Crystal	Case	Theory	Remark	IR intensity per cell with the field normal to the surface [km/mol]
α-cristobalite SiO2(101) with 4.9 single silanols per nm²	band of the O-H stretch of OH bonded to Hf and Si (one mode per cell) at the reacting site after the step O-Hf(NEtMe)(OH)2* + H2O → O-Hf(OH)3* + HNEtMe (earlier: Hf(NEtMe)4 binds at O-H and loses NEtMe as HNEtMe, then H2O replaces the grafted group's NEtMe with OH, releasing HNEtMe (twice)), 1.6 nm² cell	rev-vdW-DF2	not checked against measurements; the product may have lower forms	13